First-principles data

At the LDA level, Sb substituting for Ge in Ca3GeO [Imma] (1 in 6) (remark: doubtful: it includes the strain energy of another functional's geometry) shows a substitution energy of -0.56 eV.